First-principles data

amorphous multicomponent oxide with In, Ga and Zn cations in a mole ratio of 1:1:4, O atom (bonded to 1 In, 1 Ga and 2 Zn; 3.83 Å from the defect) at an O vacancy (charge 0; the missing O was bonded to 2 Ga and 2 Zn; nearest metals Ga at 1.5 Å, Ga at 1.6 Å, Zn at 2.5 Å, Zn at 2.8 Å and Zn at 3.3 Å) | r2SCAN (remark: not checked against measurements; a learned potential made the glass; includes a lasting rearrangement of the glass; with the core hole its sign may differ) | initial-state contribution to the O 1s binding energy shift from the average over O atoms in the defect-free film 0.26 eV | initial-state ΔBE(O 1s) vs. the same atom without the defect -0.17 eV
surface reaction H2O2* → OOH* + H* over Ir(111) at a Me-amd coverage of 2.5 per nm², 1.61 nm² cell, Me-amd: N,N'-dimethylacetamidinate | harmonic transition-state theory on RPBE//rev-vdW-DF2 (remark: any barrier to entering the layer is left out) | log10 of the reactive sticking probability at 300 °C, assuming no blocking by the layer -4.6
Be-substituted InAlP2 (P-4m2, 3.12% of In atoms replaced, dopant density 3.4×10²⁰ cm⁻³), ordered alloy, periodic array of neutral dopants, at the undoped r2SCAN lattice, no spin-orbit coupling | TASK on r2SCAN geometries (remark: not checked against measurements) | hole–dopant scattering potential (rms matrix element × cell volume) for states 0.48 Å⁻¹ apart and 0.17 eV from the band edge 55 eV Å³
Mo3Al (Pm-3n), Ge migration by the vacancy mechanism, starting from Ge on Mo's site and a vacancy of Mo, whose lowest pair has Ge moved to Al's site | r2SCAN (remark: not checked against measurements; an upper bound; activation energies built on it missed their lab check) | migration barrier in all three dimensions 3.18 eV | highest transition-state energy among the impurity hops, referenced to the ground-state impurity–vacancy complex 2.04 eV
hexagonal La2O3 (P-3m1), Ge on La's site, net spin 1 μB at charge -2 and 0 μB at charge -3 | r2SCAN (remark: one charge is never the lowest (negative U); it has rearranged away from the named sites; such energies were too low in their lab check) | vertical photoionization energy for electron emission from charge state -3 1.60 eV
zinc-blende GaAs (F-43m), Rh on Ga's site, net spin 1 μB at charge +1 and 2 μB at charge 0 | HSE06 (remark: the spin is unsure; such barriers missed their lab check, and real ones can be far lower) | nonradiative electron capture barrier in the Marcus approximation, charge state +1 before capture 1.23 eV | hole capture barrier from Marcus theory (initial charge state 0) 0.10 eV
diamond-cubic germanium (Fd-3m, No. 227), As–vacancy pair, at the measured lattice, charge -2, spin 1/2, about Cs symmetry | DD-PBE0 on HSE06 geometries (remark: probably depends on the cell's size; sensitive to the k-mesh) | total spin population on the As atoms 0.01 electrons | total spin population on the Ge atoms 0.99 electrons
Ti2AlC (P63/mmc), Zr migration by the vacancy mechanism, on Al's site, paired with a vacancy of Al | r2SCAN (remark: this method missed its lab check; an upper bound) | extrinsic diffusion activation energy (fixed vacancy concentration) 0.87 eV
gas-phase dissociative ionization e⁻ + Co(iPr-amd)2 → Co(iPr-amd) + iPr-amd⁺ (rearranged) + 2 e⁻, iPr-amd: N,N'-diisopropylacetamidinato | r2SCAN-D4//ωB97X-D3(BJ) (remark: not checked against measurements) | minimum energy thermochemically required for the reaction at 0 K 9.80 eV
Ru2Al3 (I4/mmm, No. 139), C atoms randomly occupying interstitial sites, 6.0 per 100 lattice sites | r2SCAN on PBEsol geometries | rough proportion of the projected density of states (PDOS) at the Fermi energy due to aluminum 9 % | rough proportion of the projected density of states (PDOS) at the Fermi energy due to ruthenium 79 % | rough proportion of the projected density of states (PDOS) at the Fermi energy due to carbon 12 %
near-interfacial O vacancy in the Al2O3/GaAs(001) heterostructure (Ga-terminated substrate), 5.9 Å into the amorphous Al2O3 from interface 2, the lower cation-terminated (001) face of GaAs against Al2O3, at a site bonded to 3 Al, Fermi level at the VBM of GaAs, against O2 molecules | HISS (remark: one site in one model; includes a wider rearrangement of the stack; a lower structure may be missing; not checked against measurements) | formation energy, charge state +2 2.89 eV
w-aluminum nitride, complex of Ge substituting for Al and Hf substituting for Al, charge +1, spin 1/2, about C1 symmetry, nucleus: Ge with 4 N at 1.91 to 1.94 Å, part of the defect and with the most spin | DD-PBE0 on HSE06 geometries (remark: this charge is never the stable one) | ⁷³Ge quadrupolar coupling constant 19.7 MHz | Voronoi atomic spin population ρ 0.228 electrons
shorted metal-ferroelectric-metal structure of Pca2_1 Hf0.5Zr0.5O2(001) with N-terminated TiN(111) as top and bottom electrodes, 8 cation planes thick, ordered alloy, rock-salt TiN strained to fit the film, abrupt single-domain model, polarization counted from cubic fluorite, with 1/2 O added for each outermost cation at its top interface, polarized toward the top interface, at the interface that the polarization points toward | r2SCAN+rVV10 (remark: not checked against measurements; an electrode reconstructed) | density of atomic contacts across the interface between film-side Zr and electrode-side Ti 5.0 per nm² | minimum Zr(film)–Ti(electrode) interatomic distance d_min 3.49 Å | average Zr–Ti contact length (Zr in the film, Ti in the electrode) 3.57 Å
zircon-type hafnium orthosilicate, Cu substituting for Hf, net spin 1 μB at charge -2 and 0 μB at charge -3 | HSE06 (remark: such barriers missed their lab check, and real ones can be far lower) | electron capture barrier E_b (classical, CCD, initial charge state q = -2) 0.26 eV | nonradiative electron capture barrier in the Marcus approximation, charge state -2 before capture 0.23 eV
amorphous SiO2 with 4.1 OH/nm², reaction O-H* + O-VOCl2* → (O)2VOCl* + HCl (later ligand exchange; following O-H* + VOCl3 → O-VOCl2* + HCl; the grafted V is bonded to one O of the surface), 1.45 nm² cell | HSE06-D3(BJ)//r2SCAN+rVV10 (remark: not checked against measurements; one patch of a glass that a learned potential made) | E_rxn to fully separated products 0.70 eV | reaction energy ΔE before by-product desorption, products adsorbed 0.42 eV | energy of desorption of the gaseous product 0.27 eV
reactant complex of the gas-phase abstraction Rh(EtCp)(chd) + F → Rh(cyclo[C(CHCH3)CHCHCHCH])(chd) + HF, doublet; chd: 1,3-cyclohexadiene | PW6B95-D3(BJ)//ωB97X-D3(BJ) (remark: not checked against measurements) | enthalpy relative to the separated reactants at 298 K -240.1 kJ/mol